Simulation summary

| Formula | Space group | System | Theory | Remark | Result |
|---|---|---|---|---|---|
| hexagonal ErGaO3 | - | H(i) | the study of a defect (r2SCAN, against HSE06's band edges) | - | mid-gap defect formation energy in the most favourable chemical-potential limit 0.44 eV |
| KSrCaNF2 | P21/m, #11 | - | HSE06 hybrid DFT | - | calculated minimum direct energy gap 2.54 eV; bandgap calculated with spin–orbit coupling (SOC) 2.51 eV |
| Li3GeTeSe2 | P21/c, #14 | - | HSE06 hybrid DFT | - | calculated electronic band gap 2.00 eV |
| PrAgTe2 | P-421m, #113 | - | HSE06 hybrid DFT | 4f levels left out | calculated minimum direct energy gap 1.51 eV |
| Rb5Ca2Y2TaO10 | C2/m, #12 | - | r2SCAN meta-GGA | - | magnetic moment per atom 0.00 μ_B/atom |
| GeMoO4 | P21212, #18 | - | r2SCAN+U | - | bulk modulus K 242 GPa |
| cobalt phosphate | Cmce, #64 | - | HSE06 hybrid DFT | - | calculated electronic band gap 3.96 eV |
| Ca2SiSe4 | Fd-3m, #227 | - | r2SCAN meta-GGA | - | cell volume per atom 26.0 Å^3/atom |
| Ba3Sr3Be2O8 | R32, #155 | - | r2SCAN meta-GGA | - | calculated electronic band gap 3.61 eV |
| Ta3VSb12O32 | P1, #1 | - | HSEsol | - | magnetic moment per atom 0.00 μ_B/atom |
| Tl2CdO2 | P63mc, #186 | - | DD-r2SCANH with spin-orbit coupling | - | calculated electronic band gap 1.40 eV |
| tricobalt boride | I-4, #82 | - | r2SCAN meta-GGA | - | bulk modulus K 251 GPa |